Calculated properties

Task: estimate the DFT (r2SCAN) result for CaPdF4 in I4/mcm (at 300 K).
Answer: lattice thermal conductivity along the a axis 5.6 W m⁻¹ K⁻¹, lattice thermal conductivity along the b axis 5.6 W m⁻¹ K⁻¹ and κL along c 7.2 W m⁻¹ K⁻¹

Task: estimate the DFT (r2SCAN) result for La3CuGeS7 in P63 (at 600 K).
Answer: lattice thermal conductivity along the a axis 1.1 W m⁻¹ K⁻¹, lattice thermal conductivity along the b axis 1.1 W m⁻¹ K⁻¹ and κL along c 1.5 W m⁻¹ K⁻¹